DFT results

N-modified Mo(110) (3.6 N nm⁻² added to the bare surface), recoil ejection of N from the surface, 7.295 eV primary knock-on atom N in the topmost position, 3 N–Mo bonds to the slab, directed along the normal toward vacuum, 0.84 nm² cell, 0 K, one simulation by r2SCAN molecular dynamics -> atomic-sphere-projected spin magnetic moment of the nitrogen at 5.59 fs into the trajectory 0.00 μ_B, atomic-sphere-projected spin magnetic moment of the nitrogen at 12.78 fs into the trajectory 0.81 μ_B, atomic-sphere-projected spin magnetic moment of the nitrogen at 24.02 fs into the trajectory 1.54 μ_B, atomic-sphere-projected spin magnetic moment of the nitrogen at 40.22 fs into the trajectory 1.77 μ_B, atomic-sphere-projected spin magnetic moment of the nitrogen at 59.87 fs into the trajectory 1.87 μ_B